Computed values

compound & system & method & remark & O 1s BE (vs. E$_{vac}$ of the adsorbate-free surface, one-point calibration to experiment) [eV] & E$_B$(O 1s) − E$_B$(substrate O 1s) [eV] \\
\hline
hydroxyl-covered monoclinic HfO$_2$(001) with a bridging OH density of 7.6 × 10¹⁴ cm⁻² & surface O atom (bonded to H and 2 Hf, and to Hf of the adsorbate; level with the adsorbate-free surface's top heavy atom) beside intact adsorbed Hf(NMe2)4, coverage = 0.95/nm2 & PBEsol ΔSCF on r2SCAN+rVV10 geometries & its lab check passed, but had no case like this; at best metastable, as a reacted form is lower & 536.83 & 1.43 \\
bare (010) face of beta-Ga$_2$O$_3$ & O atom (bonded to H and C; donating an H bond to O) of intact adsorbed HCOOH, coverage = 0.73/nm2 & PBEsol ΔSCF on r2SCAN+rVV10 geometries & its lab check passed, but had no case like this; the surface is metastable, as it has a lower form; at best metastable, as a reacted form is lower; a bond of the surface opens & 537.81 & 1.39 \\